Calculated properties

| Crystal | Case | Functional | Remark | Result |
|---|---|---|---|---|
| a free-standing (001) film of 6 cation layers cut from polar orthorhombic (Pca21) ZrO2 | polar axis c, 1×2 cell, with 1 × (O²⁻ added on the positive face and O²⁻ taken off on the negative face) per 53 Å² cell | LDA on r2SCAN+rVV10 geometries | not checked against measurements; rough, as the bare film leaves this phase | energy of the modified slab minus that of the bare slab, per pair of charges added to the faces 0.805 eV |
| unsupported 6-cation-layer HfO2 (110) slab cleaved from the tetragonal P42/nmc phase | indexed in a 3.6 × 3.6 × 5.2 Å basis, double-sided H2O adsorption, 3 per side per 26 Å² cell | HSE06 on r2SCAN+rVV10 geometries | the same calculation in r2SCAN+rVV10 missed its lab check; the bare film was held to its symmetry | adsorption energy per H2O relative to the bare film (negative if favorable) -1.225 eV |